{"compound": "KEuAu2Al2", "space_group": "Cm", "method": "DFT-PBE", "lattice parameter a [angstrom]": 10.87, "cell parameter along the b axis [angstrom]": 4.871, "lattice parameter c [angstrom]": 7.621, "lattice parameter β (conventional cell) [deg]": 133.7}
{"compound": "cotunnite PbF2", "system": "(001) surface plane, 11.7 Å film", "experimental value": "bulk PbF2 (CaF2 type, Fm-3m): band gap = 5.0 eV (approximate)", "method": "HSE06@PBE", "calculated band gap E_g [eV]": 5.65}
{"compound": "Si2CN4", "space_group": "Aea2, #41", "system": "(100) surface plane, 5.5 Å film", "method": "PBE0@PBE", "electron affinity (EA) [eV]": 2.01}
{"compound": "LaRhSi3", "space_group": "I4mm, #107", "method": "DFT-PBEsol", "volume per atom [Å^3/atom]": 17.7}
{"compound": "Ni2Cu3", "space_group": "C2/m, #12", "system": "(001) surface plane, 4.0 Å film", "method": "DFT-PBEsol", "remark": "doubtful", "DOS near E_F (about ±0.2 eV) [states/eV per atom]": 1.550}
{"compound": "B2 RuAl", "space_group": "Pm-3m, #221", "system": "vanadium atom occupying an Al lattice site, 1 in 16", "method": "r²SCAN+rVV10", "DOS near E_F (about ±0.4 eV) [states/eV per atom]": 0.657}
{"compound": "LuNbO4", "space_group": "P2/c, #13", "system": "(001) surface plane, 7.8 Å film", "method": "r²SCAN+rVV10", "ionization energy [eV]": 7.58}
{"compound": "YScAlN3", "space_group": "P3m1, #156", "system": "Ge atom occupying an Al lattice site, 1 in 4", "method": "DFT-PBEsol", "lattice parameter a [angstrom]": 3.168, "lattice parameter c [angstrom]": 7.758, "average bond length at the dopant site (6 nearest neighbors) [angstrom]": 2.131, "ΔV_atom/V_atom [%]": -0.090}
{"compound": "ZnTiO2Cl2", "space_group": "Pmm2, #25", "method": "PBE+D3(BJ)", "lattice parameter a [angstrom]": 3.341, "cell parameter along the b axis [angstrom]": 3.717, "lattice parameter c [angstrom]": 8.062, "crystal density [g/cm^3]": 3.585, "average distance from each atom to its closest neighbor [angstrom]": 2.094, "average spacing between neighboring layers [angstrom]": 8.062}
{"compound": "GeSiN2O", "space_group": "P21", "system": "S substituting for N (next to 1 Ge and 2 Si), 8.33% S", "method": "PBE+rVV10L", "cell spin magnetic moment [μ_B]": 0.999, "maximum site-projected spin moment [μ_B]": 0.294}
{"compound": "Pb2SSe", "space_group": "P4/nmm, #129", "system": "(100) surface plane, 4.2 Å film", "method": "DFT-r2SCAN", "average distance from each atom to its closest neighbor [angstrom]": 2.772, "vertical distance between the film's topmost and bottommost nuclei [angstrom]": 2.190, "shortest interatomic distance d_min [angstrom]": 2.724}
{"compound": "Ge3Si", "space_group": "P-3m1, #164", "system": "As atom occupying a Si lattice site, 1 in 8", "method": "DFT-PBE", "lattice parameter a [angstrom]": 4.039, "lattice parameter c [angstrom]": 13.16, "average bond length at the dopant site (4 nearest neighbors) [angstrom]": 2.550, "ΔV_atom/V_atom [%]": 1.345}
{"compound": "ferroelectric orthorhombic ZrO2", "system": "(100) surface plane, 8.0 Å film", "experimental value": "ZrO2 (phase not stated): electron affinity = 2.5 eV", "method": "DFT (LDA)", "electron affinity (EA) [eV]": 3.79}
{"compound": "SnGe2O6", "space_group": "C2/c", "system": "(001) surface, 8.0 Å film", "method": "DFT-HSE06", "electron affinity (EA) [eV]": 5.67}
{"compound": "Ag", "space_group": "Fm-3m, #225", "system": "(110) surface plane, 8.6 Å film", "method": "DFT-PBE", "DOS at E_F [states/eV per atom]": 0.314}
{"compound": "TiSe2O6", "space_group": "P2_1/c, #14", "system": "Sb atom occupying a Ti lattice site, 1 in 4", "method": "PET-OMat-S (machine-learned potential)", "substitution energy E_sub [eV]": 5.31}
{"compound": "alpha-cristobalite SiO2", "space_group": "P41212", "system": "(001) surface, 8.9 Å film", "experimental value": "SiO2 (amorphous): ionisation energy = 9.4 eV", "method": "DFT-PBE", "ionization energy [eV]": 8.10}
{"compound": "PtNiCu2", "space_group": "C2/m", "method": "EAM (force field)", "volume per atom [Å^3/atom]": 11.7}
{"compound": "GaLu3O6", "space_group": "R3", "method": "MACE-MPA-0+D3(BJ) (machine-learned potential)", "K_0 [GPa]": 163}
{"compound": "GaAl2N3", "space_group": "P3m1, #156", "system": "Sc atom occupying an Al lattice site (site 4 of 4), 25% Sc", "method": "DFT (LDA)", "lattice parameter a [angstrom]": 3.165, "lattice parameter c [angstrom]": 15.37, "average bond length at the dopant site (4 nearest neighbors) [angstrom]": 2.018, "ΔV_atom/V_atom [%]": 5.421}
{"compound": "Ta2TiCN2", "space_group": "Pm, #6", "method": "DFT-r2SCAN", "DOS near E_F (about ±0.4 eV) [states/eV per atom]": 0.377}
{"compound": "In2AlP2As", "space_group": "P3m1, #156", "system": "(11-20) surface plane, 6.2 Å film", "method": "DFT-PBE", "calculated direct band gap [eV]": 0.742}
{"compound": "SnSiO4", "space_group": "C2, #5", "method": "mBJ", "conduction-band effective mass [mₑ]": 0.90}
{"compound": "SnPbO2", "space_group": "P4mm, #99", "method": "PBE+D3(BJ)", "G_H [GPa]": 20.57, "Young's modulus E in the Hill approximation [GPa]": 52.31, "alloy formation enthalpy from the P4/nmm parent compounds PbO and SnO [meV atom⁻¹]": -14.88}